{"formula": "NbN/AlN (6 ML)/GaN at −0.45% strain with In in channel plane 4", "xc": "PBE", "remark": "planes in order from the GaN", "mean barrier height ⟨Φ_B⟩ [eV]": 1.67, "smallest buckling of any nitride plane [Å]": 0.59, "depth of the 2DEG [Å]": 8.03}